amorphous In-Zn oxide (In:Zn = 1:1), O atom (bonded to 2 In and 2 Zn; 2.83 Å from the defect) at an O vacancy holding two H (charge +2; as one H on metal and a hydroxyl; the missing O was bonded to 2 In and 1 Zn; nearest metals Zn at 1.9 Å, In at 2.0 Å, In at 2.3 Å, In at 3.2 Å and In at 3.4 Å) by DFT-r2SCAN (remark: such values missed their lab check; a learned potential made the glass) → quadrupole coupling C_Q of ¹⁷O 3.01 MHz, field-gradient asymmetry η 0.56